Calculated properties

With r2SCAN+rVV10, we obtain for Ta8HgSe [P4/nmm, #129] a calculated density of 15.61 g/cc, a formation energy with respect to competing phases of 60 meV/atom, an atomisation energy per atom of 7.12 eV per atom and a density of states at the Fermi level of 0.82 per eV per atom. Calculations on Eu3Si2Se6 [C2/m, #12] with r2SCAN+U, with Eu²⁺ and U = 5 eV yield a band gap calculated using r²SCAN+U with explicit 4f electrons of 1.85 eV. With r²SCAN, we obtain for ScMoB4 [Cmcm] a formation energy per atom of -0.74 eV per atom. With r²SCAN, we obtain for AgMn2FeSe4 [P-42m] a volume of 24.7 Å^3/atom.